Simulation summary

Compound  Symmetry  Case  Method  Remark  Result
perovskite-type BaTiO3  -  (001) film at +1% biaxial strain, space group Amm2  r²SCAN+rVV10  not checked against measurements  strain energy relative to the stress-free cell 4.1 meV per formula unit; mean in-plane stress (positive if tensile) 0.9 GPa
hydrogen-passivated (2×1) reconstruction of the silicon (001) surface, outside the reaction site  -  reaction Si2H6(g) → SiH3* + SiH3* (dissociative adsorption) at neighbouring atoms of two dimers in one row (bare Si and bare Si), in-plane supercell area 2.36 nm²  rev-vdW-DF2//r²SCAN+rVV10  not checked against measurements  adsorption energy before reaction (negative if bound) -0.43 eV; reaction energy (from the separated reactants to the product) -2.75 eV
NiAs-type NbS  -  -  PBEsol + Boltzmann transport with electron-phonon scattering  the same calculation in r2SCAN missed its lab check; the lattice has imaginary phonons at 295 K in one or more functionals; may not be converged  phonon-limited resistivity at 295 K (along a) 34.6 μΩ cm; phonon-limited resistivity at 295 K (along c) 33.1 μΩ cm; phonon-limited resistivity at 295 K (from the conductivity's mean over directions) 34.1 μΩ cm; electron mean free path at 295 K, as ρλ over the phonon-limited resistivity 2.26 nm
tetragonal rutile SnO2  -  Si on the Sn site, charge 0, atom: O with 1 Si at 1.88 Å and 2 Sn at 2.11 Å, 1.9 Å from the defect  DFT (r2SCAN)  -  Bader charge of O (ground state) -1.38 e; change in the Bader charge of O (from the perfect crystal) -0.09 e
H interstitial in amorphous Ga-Zn-O (Ga:Zn = 1:2)  -  N = 156 atoms, sample 6  HSE06 (relaxed in HSE06)  a learned potential made the glass; not checked against measurements; the RPA puts such levels lower in energy  transition level below conduction band (+1/-1, between each charge's most stable site, counting only the hydride at -1) -0.17 eV; transition level below conduction band (+1/-1, between each charge's most stable site) -0.17 eV
single NH3 molecule on pristine free-standing 2D SiO2 (hexagonal bilayer)  -  TS geometry for crossing the membrane  HSE06-D3(BJ) on r²SCAN+rVV10 geometries  -  calculated gap between the filled and empty levels at Γ (in a periodic sheet of 84 atoms) 6.13 eV
a-Si2N2O (NH2: 1.7 nm⁻², OH: 3.4 nm⁻², NH: 3.4 nm⁻²)  -  reaction O-H* + SiMe3(NMe2) → O-SiMe3* + HNMe2 (SiMe3(NMe2) = (dimethylamino)trimethylsilane), in-plane cell area 1.18 nm²  r²SCAN+rVV10  its edge-sharing tetrahedra may be unusually reactive; one patch of a glass that a learned potential made; the slab has a lower form  length of the new Si-O bond in the product 1.65 Å
gaseous TaCl(NH2)⁻  -  anion of: amidochlorotantalum  ωB97M-V//ωB97X-D3(BJ)  a ground state's spin is unsure  ground-state spin multiplicity 3
unsupported (001) nanosheet comprising 6 cationic layers of orthorhombic Pca21-HfO2  -  polar axis: c, cell area: 26 Å², H2O uptake: 3 per face per cell, face labels: as-cut polarization  r²SCAN+rVV10  not checked against measurements  energy of the crystal that it was cut from relative to the bulk monoclinic (P21/c) phase 44.8 meV per cation
aqueous conversion of [Zn(C4H5O6)(H2O)4]⁺ (octahedral, singlet, ligand bound by 1 alcohol OH and 1 carboxyl O, protonated at alcohol O, carboxyl O and coordinated alcohol O) to [Zn(C4H5O6)(H2O)3]⁺ (trigonal bipyramidal, singlet, ligand bound by 1 alcohol OH and 1 carboxyl O, protonated at alcohol O, carboxyl O and coordinated alcohol O)  -  balanced by liquid water; ligand, in any protonation state: L-tartrate  PBE0-D3(BJ)/SMD//B3LYP-D4 with no outer waters  not checked against measurements  standard Gibbs energy change at 25 °C 13.7 kJ/mol
beta-Ga2O3  C2/m  P on the O site, charge 0, spin 1/2, on the O site with 3 Ga at a mean 1.91 Å, about Cs symmetry, nucleus: Ga with 3 O at 1.83 to 1.84 Å and 1 P at 2.20 Å, 2.2 Å from the atom with the most spin  hybrid DFT (HSE06)  this charge is never the stable one  quadrupole coupling eQVzz/h of ⁶⁹Ga 6.78 MHz; field-gradient asymmetry η 0.17; net spin on the atom (in its Voronoi cell) 0.011 electrons; net s spin on the atom (in its PAW sphere) -0.003 electrons; net p spin on the atom (in its PAW sphere) -0.002 electrons; net d spin on the atom (in its PAW sphere) 0.005 electrons
bare TiN(100)  -  surface N atom (bonded to 5 Ti, and to Hf of the adsorbate; level with the adsorbate-free surface's top heavy atom) beside intact adsorbed Hf(OMe)4, coverage 0.86 per nm²  r²SCAN+rVV10  -  shortest bond length N-Ti 2.09 Å; longest bond length N-Ti 2.24 Å; bond length N-Hf (to the adsorbate) 1.98 Å
Al5Mo  R-3c  O at an interstitial site  RPBE + defect scattering theory  not checked against measurements  residual resistivity in the dilute limit (averaged over directions) 22.6 μΩ cm per at.%
F-transfer step from adsorbed BHF2 to the Mo(321) surface, BHF2* → BHF* + F*  -  -  rev-vdW-DF2  this method missed its lab check  activation barrier from the adsorbed reactant 0.14 eV; energy of the transition state relative to the gas-phase reactant -1.05 eV
dissociative electron capture by gaseous TaH2Cl3 to give TaHCl3 + H⁻  -  -  B2GP-PLYP-D3(BJ)//ωB97X-D3(BJ)  not checked against measurements  thermochemical threshold energy at 0 K 2.03 eV
BaNi2Al9  P6/mmm  r2SCAN structure  LAK  -  mean Fermi velocity 6.37 ×10⁵ m/s
polar orthorhombic (Pca21) ZrO2 with Dy on 18.8% of the cation sites and compensating vacancies on 4.69% of the O sites  -  σ = 0, Zr26Dy6O61 SQS (one configuration), monodomain, direction 1 = longest axis, direction 3 = +P defined from the fluorite structure  DFT (r2SCAN)  not checked against measurements; the polar phase is strongly distorted; a more distorted form of the stress-free polar phase is lower  piezoelectric constant d33 -0.2 pm/V; piezoelectric constant d31 2.2 pm/V; piezoelectric constant d32 -1.6 pm/V; piezoelectric constant d15 4.1 pm/V; piezoelectric constant d24 13.1 pm/V; piezoelectric constant d33,f of a clamped film (along c) -0.28 pm/V
an isolated pair of neutral Y and Cs atoms  -  lowest electronic state found, classical scattering by the repulsive part of the potential, by centre-of-mass energy  scalar-relativistic r²SCAN  not checked against measurements  momentum-transfer cross section (at 100 eV) 6.07 Å²; momentum-transfer cross section (at 300 eV) 3.66 Å²; momentum-transfer cross section (at 1000 eV) 1.93 Å²; momentum-transfer cross section (at 3000 eV) 1.02 Å²
pair of neutral N and Pt atoms in vacuum  -  ΔE = E_pair − ΣE_atom, lowest electronic state identified  scalar-relativistic CCSD(T)  not checked against measurements; lacks spin-orbit coupling, which matters here  interaction energy (0.8 Å apart) 141.7 eV; interaction energy (0.9 Å apart) 79.85 eV; interaction energy (1 Å apart) 44.53 eV; interaction energy (1.1 Å apart) 23.72 eV; interaction energy (1.2 Å apart) 11.25 eV; interaction energy (1.3 Å apart) 3.861 eV
GaP  F-43m  zinc replacing gallium at the intrinsic stacking fault on the (111) plane, charge state -1, relative to its bulk site on the lower-energy side of the polar fault  r²SCAN (VASP)  not checked against measurements; uncertain by about 0.005 eV from the potential step across the fault  site energy (0.4 Å from the fault's middle towards the cation face, in hexagonal stacking) 0.010 eV; site energy (2.8 Å from the fault's middle towards the anion face, in hexagonal stacking) 0.002 eV; site energy (3.6 Å from the fault's middle towards the cation face, in cubic stacking) 0.011 eV; site energy (5.9 Å from the fault's middle towards the anion face, in cubic stacking) 0.004 eV; site energy (9.9 Å from the fault's middle towards the cation face, in cubic stacking) -0.001 eV
bilayer of MoSSe (Se-Mo-S from the bottom) on MoSSe (S-Mo-Se from the bottom) midway between AbA BcB and AbA CaC stacking  -  sites labeled bottom to top, uppercase for anions, external vertical electric field D/ε0, upward taken as positive, frozen geometry  DFT (LDA)  not checked against measurements  energy relative to AbA BcB stacking at 2 V/nm 16.97 meV per unit cell
CaCd2  Imma  r2SCAN structure, axes a < b < c  LAK + Boltzmann transport with a constant mean free path  the same calculation in r2SCAN missed its lab check; a component's sign depends on the scattering that is assumed  ordinary weak-field Hall coefficient at 295 K (negative if electron-like) (field along a) 0.617 ×10⁻¹⁰ m³/C; ordinary weak-field Hall coefficient at 295 K (negative if electron-like) (field along b) -0.042 ×10⁻¹⁰ m³/C; ordinary weak-field Hall coefficient at 295 K (negative if electron-like) (field along c) -0.201 ×10⁻¹⁰ m³/C; ordinary weak-field Hall coefficient at 295 K (negative if electron-like) (averaged over directions) 0.125 ×10⁻¹⁰ m³/C
the reaction Al(C2H5)2* + ScBr3* → Al(C2H5)2Br* + ScBr2* on Al/Sc-terminated Al3Sc(111)  -  -  rev-vdW-DF2  this method missed its lab check  activation barrier from the separately adsorbed reactants 1.25 eV
cleavage of the Si–O bond by aqueous NH2O⁻ in the Si(OH)F2-OSiH3 cluster model of SiO2  -  plus 3 explicit H2O, etchant conc. 1 M, proceeding associatively on a path other than the lowest found  DLPNO-CCSD(T)/CBS//B3LYP-D4 plus ωB97M-V/SMD solvation  this method missed its lab check  Gibbs energy barrier at 25 °C (largest rise from the reactants or any minimum reached first) 96.2 kJ/mol